When a surface Ti atom (bonded to 5 O, and to N of the adsorbate; 0.7 Å below the adsorbate-free surface's top heavy atom; one of 2 alike) beside intact adsorbed SiH(NMe2)3 on clean (101)-oriented anatase-type TiO$_{2}$ surface (coverage 0.86 per nm²) is calculated with PBEsol ΔSCF on r2SCAN+rVV10 geometries (remark: its lab check passed, but had no case like this; at best metastable, as a reacted form is lower; less sure, as electrons probably drifted into a level that the hole pulls down; less sure for a transition metal in a compound), the Ti 2p3/2 CLS relative to the substrate component is -0.10 eV.